First-principles data

Calculations on a surface In atom (bonded to 3 P, and to Ru of the adsorbate; 0.2 Å below the adsorbate-free surface's top heavy atom) beside reacted RuO4 (split into O3Ru (on In and P) and O (on In and P)) on clean InP(110) (coverage 0.68 per nm²) with HSE06 ΔSCF on r²SCAN+rVV10 geometries (remark: its lab check passed, but had no case like this; other products may be lower) yield a core-level In 3d5/2 binding-energy shift (relative to the substrate's own line) of -0.41 eV.

With PBEsol ΔSCF on r²SCAN+rVV10 geometries, we obtain for an In atom (in C2H6In; bonded to 2 C, and to 2 O of the surface) of the adsorbed product of the step O-H* + InMe3 → O-InMe2* + CH4 on hydroxylated hexagonal La2O3(0001) surface at a coverage of 10.0 OH nm⁻² (coverage 0.83 per nm²) (remark: not checked against measurements; one of several forms of this termination; the surface is metastable, as it has a lower form; the product may have lower forms; a little less sure, as it converged slowly) a core-level In 3d5/2 binding-energy shift (relative to In bonded to 3 C in gaseous InMe3) of -2.37 eV.

Calculations on an In atom (in C2H6In; bonded to 2 C, and to 2 Co of the surface) of the adsorbed product of the step InMe3 → InMe2* + Me* on bare Co(0001) (coverage 1.19 per nm²) with r²SCAN ΔSCF on r²SCAN+rVV10 geometries (remark: not checked against measurements; the product may have lower forms) yield a core-level In 3d5/2 binding-energy shift (relative to In bonded to 3 C in gaseous InMe3, after adding the adsorbate-free surface's work function) of -1.88 eV, an initial-state part of the In 3d5/2 shift (relative to In bonded to 3 C in gaseous InMe3, after adding the adsorbate-free surface's work function) of 1.00 eV and a final-state (screening) part of the In 3d5/2 shift (relative to In bonded to 3 C in gaseous InMe3, after adding the adsorbate-free surface's work function) of -2.88 eV.